Task: estimate the DFT-r2SCAN result for sanmartinite (ZnWO4).
Answer: E_form -2.1 eV/atom
Experiment gives it a formation enthalpy of -293 kcal/mol (298 K).

Task: estimate the DFT-r2SCAN result for K2Sr2Si2O7 (P-31m).
Answer: E_form -2.9 eV/atom

Task: estimate the r²SCAN+U result for RaCu2O3 (Cmmm).
Answer: E_form -1.5 eV/atom

Task: estimate the DFT-r2SCAN result for HgGa4As4Se (Cm).
Answer: E_form -0.4 eV/atom

Task: estimate the r²SCAN+D4 result for Sb2Te2S (R-3m).
Answer: E_form -0.2 eV/atom

Task: estimate the DFT-r2SCAN result for LaAg2Zn3 (P6/mmm).
Answer: E_form -0.3 eV/atom

Q: What does DFT-r2SCAN give for Y3AlO (Pm-3m)?
A: The E_form is -1.5 eV/atom.

Task: estimate the DFT-r2SCAN result for Hf4CdC3 (P6_3/mmc).
Answer: E_form -0.9 eV/atom

Task: estimate the DFT-r2SCAN result for Sc5SbTe4 (R-3m).
Answer: E_form -1.3 eV/atom

Q: What does DFT-r2SCAN give for AgCrF4 (P2_1/c)?
A: The E_form is -2.5 eV/atom.

Q: What does DFT-r2SCAN give for Y3RuO6 (R-3)?
A: The E_form is -3.1 eV/atom.

Task: estimate the DFT-HSE06 result for CaCd3O4 (Cmmm).
Answer: E_form -1.5 eV/atom